DFT results

r²SCAN + spin-orbit coupling predicts that CaInP in Pnma, No. 62 has a valence spin splitting of 0.00 meV, a valence spin splitting coefficient α of 0.00 eV Å, a conduction spin splitting of 0.00 meV and a conduction spin splitting coefficient α of 0.00 eV Å. r2SCAN gives Na2PuSnS4 in P2/m a sizes of spin moments (with spin-orbit coupling, Pu) of 4.40 μB.